Zn3Ir3Co2 (Pmmn), m/n superlattice, m = 2, n = 2 / MACE-MPA-0 (machine-learned potential) / G_Hill 77.21 GPa / VRH-averaged elastic modulus E 203.4 GPa / νH 0.317 / polycrystalline longitudinal sound velocity 4.564 km s⁻¹ / vt (polycrystal) 2.363 km s⁻¹ / θD^el 331.8 K
Pb3Se2I2 (C2/m) / PET-MAD-S 1.6 (machine-learned potential) / G_Hill 8.10 GPa / VRH-averaged elastic modulus E 20.73 GPa / highest zone-center phonon frequency of the computed cell 142.6 1/cm / νH 0.279 / polycrystalline longitudinal sound velocity 2.019 km s⁻¹ / vt (polycrystal) 1.117 km s⁻¹
PdPtNi2Ge2 (P21/m), m/n superlattice, m = 2, n = 2 / PET-OMat-S (machine-learned potential) / G_Hill 37.94 GPa / VRH-averaged elastic modulus E 106.0 GPa / νH 0.397 / polycrystalline longitudinal sound velocity 4.435 km s⁻¹ / vt (polycrystal) 1.836 km s⁻¹ / θD^el 257.4 K
MnMoIr6 (P-6m2), m/n superlattice, m = 1, n = 1 / PET-OMat-S (machine-learned potential) / G_Hill 144.9 GPa / VRH-averaged elastic modulus E 369.4 GPa / highest zone-center phonon frequency of the computed cell 201.7 1/cm / νH 0.275 / polycrystalline longitudinal sound velocity 4.966 km s⁻¹ / vt (polycrystal) 2.767 km s⁻¹
ordered Ta0.5Nb0.5Ir3 (P-3m1), m/n superlattice, m = 2, n = 2 / PET-OMat-S (machine-learned potential) / G_Hill 168.9 GPa / VRH-averaged elastic modulus E 428.9 GPa / νH 0.270 / polycrystalline longitudinal sound velocity 5.234 km s⁻¹ / vt (polycrystal) 2.938 km s⁻¹ / θD^el 393.5 K
Hf3SnN (Cmcm) / PET-OMat-S (machine-learned potential) / G_Hill 59.03 GPa / VRH-averaged elastic modulus E 155.1 GPa / highest zone-center phonon frequency of the computed cell 497.6 1/cm / νH 0.313 / polycrystalline longitudinal sound velocity 4.171 km s⁻¹ / vt (polycrystal) 2.175 km s⁻¹
CuAgO3 (P2), m/n superlattice, m = 2, n = 2 / MACE-MPA-0+D3(BJ) (machine-learned potential) / G_Hill 32.38 GPa / VRH-averaged elastic modulus E 86.12 GPa / νH 0.330 / polycrystalline longitudinal sound velocity 4.476 km s⁻¹ / vt (polycrystal) 2.255 km s⁻¹ / θD^el 334.1 K
SnPbSb2O4ICl (Amm2), m/n superlattice, m = 1, n = 1 / MACE-MPA-0 (machine-learned potential) / G_Hill 14.09 GPa / VRH-averaged elastic modulus E 36.94 GPa / highest zone-center phonon frequency of the computed cell 533.7 1/cm / νH 0.310 / polycrystalline longitudinal sound velocity 2.877 km s⁻¹ / vt (polycrystal) 1.508 km s⁻¹